Computed values

Crystal  System  Theory  Remark  Activation barrier with respect to the separately adsorbed reactants [eV]
surface reaction CH3C(O)NCH2(ads) + O(ads) → CH3C(O)NCH(ads) + OH(ads) on Ru(10-15)  -  rev-vdW-DF2  this method missed its lab check  1.48
surface reaction IrF6(ads) + B(ads) → IrF5(ads) + BF(ads) on Ir(211)  -  RPBE//rev-vdW-DF2  -  0.83
surface reaction C2H2(ads) + O(ads) → CHC(ads) + OH(ads) on Rh(211)  -  RPBE//rev-vdW-DF2  -  1.30
the reaction Co(tmeda)Cl2* + H* → Co(tmeda)Cl* + HCl* on Al/Co-terminated CoAl(110)  tmeda: tetramethylethylenediamine  r2SCAN+rVV10//rev-vdW-DF2  the same calculation in rev-vdW-DF2 missed its lab check; the energy of spin polarization is rev-vdW-DF2's; may be too high, as its change with spin is borrowed; only an estimate, as no saddle converged; the slab's lower magnetic state isn't used  1.29
the reaction MoO(OH)Br2* + H* → MoOBr2* + H2O* on Mo(111)  -  optB88-vdW//rev-vdW-DF2  the same calculation in rev-vdW-DF2 missed its lab check; the barrier may be far too high, as the path may not begin at the reactant's lowest pose; only an estimate, as no saddle converged; further bonds break past the saddle  1.28
reaction Ti(N(CH3)2)2(C2H5)Cl* + H* → Ti(N(CH3)2)2Cl* + C2H6* on Al-terminated Al3Ti(110)  -  r2SCAN+rVV10//rev-vdW-DF2  the same calculation in rev-vdW-DF2 missed its lab check  0.63
surface reaction Al(CH3)2(ads) + RhCl(CO)2(ads) → Al(CH3)2Cl(ads) + Rh(CO)2(ads) on Al/Rh-terminated RhAl(110)  -  rev-vdW-DF2  this method missed its lab check  0.30
the reaction C2H5* + O* → CH3CH* + OH* on Ni(111)  -  RPBE//rev-vdW-DF2  -  1.21
the reaction Rh(Me-amd)(CO)2* + H* → Rh(CO)2* + HMe-amd* on Si-terminated MnP-type RhSi(011) (axes b < a < c)  HMe-amd: N,N'-dimethylacetamidine, Me-amd: N,N'-dimethylacetamidinate  optB88-vdW//rev-vdW-DF2  the same calculation in rev-vdW-DF2 missed its lab check  0.62
the reaction Al(C2H5)3* + ScCl3* → Al(C2H5)3Cl* + ScCl2* on Al/Sc-terminated Al3Sc(111)  -  rev-vdW-DF2  this method missed its lab check; the saddle is only one stage's, and another may be higher; DFT didn't follow the whole path  1.44
the reaction Ti(N(CH3)2)2Cl2* + H* → Ti(N(CH3)2)Cl2* + HN(CH3)2* on Si-terminated C54-TiSi2(111)  -  optB88-vdW//rev-vdW-DF2  the same calculation in rev-vdW-DF2 missed its lab check  1.30